Computed values

According to r2SCAN+rVV10, BaRhBi (C2/m) has a (ρλ)_max (worst transport axis) of 46.7 ×10⁻¹⁶ Ω m².